Computed values

compound, space group, case, theory, remark, result
hexagonal La2O3, -, "O self-interstitial, spin magnetic moments of 0 and 1 μB in charge states +2 and +1, respectively, metastable in charge state +1", DFT-HSE06, one charge is never the lowest (negative U); from an extrapolated curve; such values missed their lab check, "relaxation energy (charge +2, from the geometry of charge +1) 2.52 eV; Huang Rhys factor (charge +2, from the geometry of charge +1) 40; relaxation energy (charge +1, from the geometry of charge +2) 4.16 eV; Huang Rhys factor (charge +1, from the geometry of charge +2) 170"
wurtzite GaN, P6_3mc, "complex of a substitutional Zn impurity at the Ga site and a substitutional Li impurity at the Ga site, charge -1, spin 1, about Cs symmetry, nucleus: Ga with 4 N at 1.90 to 1.95 Å, 1.95 Å from the atom with the most spin, mean of 2 alike", DD-PBE0 on HSE06 geometries, the isotropic part lacks core polarization, isotropic ⁶⁹Ga hyperfine coupling a -48.5 MHz; axial ⁶⁹Ga hyperfine coupling b (A∥ = a + 2b) 0.74 MHz
Si–O bond cleavage in SiF3-OSiH3 (a cluster model of SiO2) by F⁻ in aqueous solution, -, "no extra explicit H2O, [etchant] = 1 M, associative mechanism", DLPNO-CCSD(T)/CBS//B3LYP-D4 plus ωB97M-V/SMD solvation, "this method missed its lab check; with so few waters the separated reactants lie too high, so the etchant seems too reactive", "Gibbs energy of the reactant complex relative to the separated reactants (25 °C) 17.4 kJ/mol; Gibbs energy of the intermediate relative to the separated reactants (adduct, 25 °C) -114.3 kJ/mol; Gibbs energy of the product complex relative to the separated reactants (25 °C) 28.0 kJ/mol"
2×1 reconstruction of the clean Si(001) surface, -, "reaction AsH3(g) → AsH2* + H* (dissociative adsorption; AsH2 goes to the As atom and H to the Si atom) at the two atoms of one dimer (bare Si and bare As), lateral cell area of 2.36 nm²", r2SCAN+rVV10, not checked against measurements, reaction energy (from the separated reactants to the product) -1.36 eV